Calculated properties

We ran PBEsol on a (100)-oriented surface of V5Pd (C2/m, No. 12) (film 4.4 angstroms in thickness) and found that its density of states N(E) averaged over approximately EF ± 0.2 eV is 1.399 states/eV per atom, its spin polarisation in the vicinity of the Fermi level is -15.06 % and its maximum local spin moment is 0.875 μB. We ran r²SCAN on the neutral K vacancy (V_K) in K2TeBr4I2 (I4/m, No. 87) (36-atom supercell, referenced to the pure elements) and found that its formation enthalpy is 4.55 eV.